formula; symmetry; method; result
orthorhombic NpBr3F; Ima2; r2SCAN+rVV10; "electron DOS effective mass 5.9 m0; electron effective density of states (Nc) at 300 K 3.6e+20 cm⁻³; gap to the next-higher conduction band in the same spin channel 0.06 eV; absolute energy difference between the majority- and minority-spin conduction band edges 0.83 eV; hole effective mass m_p* 3.5 m0; m_h* (DOS) 4.0 m0"
C20H26N10O14; P-1; r2SCAN+rVV10; "electron DOS effective mass 11 m0; electron effective density of states (Nc) at 300 K 9.7e+20 cm⁻³; CB1–CB2 separation 0.01 eV; hole effective mass m_p* 4.7 m0; m_h* (DOS) 5.7 m0; N_v at 300 K 3.4e+20 cm⁻³"
cubic Sr2GaRuO6; Fm-3m; r2SCAN; "electron DOS effective mass 2.4 m0; electron effective density of states (Nc) at 300 K 9.1e+19 cm⁻³; gap to the next-higher conduction band in the same spin channel 0.42 eV; hole effective mass m_p* 1.9 m0; m_h* (DOS) 3.1 m0; N_v at 300 K 1.3e+20 cm⁻³"
TlPb2Cl5; P21/c; r2SCAN+rVV10; "electron DOS effective mass 1.1 m0; electron effective density of states (Nc) at 300 K 2.9e+19 cm⁻³; CB1–CB2 separation 0.08 eV; hole effective mass m_p* 1.7 m0; m_h* (DOS) 1.6 m0; N_v at 300 K 5e+19 cm⁻³"
rhombohedral gallium diiodide; R3c; r2SCAN+rVV10; "electron DOS effective mass 1.8 m0; electron effective density of states (Nc) at 300 K 6e+19 cm⁻³; CB1–CB2 separation 0.09 eV; hole effective mass m_p* 3.0 m0; m_h* (DOS) 3.9 m0; N_v at 300 K 1.9e+20 cm⁻³"
tetragonal AgCuAl2Te4; I-4; r2SCAN+rVV10; "electron DOS effective mass 0.15 m0; electron effective density of states (Nc) at 300 K 1.5e+18 cm⁻³; CB1–CB2 separation 0.31 eV; hole effective mass m_p* 0.64 m0; m_h* (DOS) 0.76 m0; N_v at 300 K 1.7e+19 cm⁻³"
orthorhombic Sr2Ge; Pnma; r2SCAN; "electron DOS effective mass 0.35 m0; electron effective density of states (Nc) at 300 K 5.3e+18 cm⁻³; CB1–CB2 separation 0.29 eV; hole effective mass m_p* 0.61 m0; m_h* (DOS) 1.4 m0; N_v at 300 K 4.2e+19 cm⁻³"
triclinic C14H13N3OS; P-1; r2SCAN+rVV10; "electron DOS effective mass 4.2 m0; electron effective density of states (Nc) at 300 K 2.1e+20 cm⁻³; CB1–CB2 separation 0.29 eV; hole effective mass m_p* 31 m0; m_h* (DOS) 14 m0; N_v at 300 K 1.3e+21 cm⁻³"